First-principles data

* HCl [Cmc21]: DFT-HSE06 computed smallest direct band-gap energy Eg,dir 7.27 eV
* Sc4Fe4Ge7 [I4/mmm]: PBEsol+DMFT at 600 K with a fixed double counting magnetic-ion contribution to the states at the poorer edge of the DMFT gap (0 if there is no gap or a wide band sets it) 0.00 %, average long-lived magnetic moment of the Fe atoms from DMFT 0.92 Bohr magnetons
* CaPdBi [Pnma], (101) surface: DFT-r2SCAN E_surf 0.7 J/m^2
* Nb2InC MAX phase: DFT-r2SCAN cell volume per atom 16 A^3/atom
* Zr2CuGe4 [Cmcm]: DFT-r2SCAN net spin moment 0.0 Bohr magnetons per atom
* NdCo12B6 [R-3m], (12-32) surface: DFT-r2SCAN E_vac − EF 4.2 eV
* antiperovskite Fe3SnC [Pm-3m], (111) surface: DFT-r2SCAN E_surf 1.6 J/m^2
* Rb2CaCl4 [I4/mmm]: DFT-HSE06 computed smallest direct band-gap energy Eg,dir 6.40 eV, computed fundamental gap including spin–orbit effects 6.26 eV